| Compound | Case | Functional | Lowest stable charge state [e] |
|---|---|---|---|
| zincblende ZnS | Nb dopant on a Zn site (Nb_Zn) | HSE06 | 0.00 |